First-principles data

Q: What does r²SCAN give for LiCaBr3 (R3c)?
A: The highest zone-centre vibration of the computed cell is 257.3 cm⁻¹.